Simulation summary

[HSE] Sn4SSeTe2 [R-3m], at 3 GPa: average volume per atom = 27.2 Å³/atom
[GGA-PBEsol] Al2Ga2N3P [P3m1]: average volume per atom = 12.8 Å³/atom